Simulation summary

Compound  Method  Closest C(ads)–Al(surf) contact [Å]
atomic C adsorbed on Al-terminated Ni2Al3(10-11)  rev-vdW-DF2  1.96